Calculated properties

Compound; Theory; Total energy with respect to the R3̄c structure [meV per atom]
ferroelectric lithium metaniobate; AM05; -27.70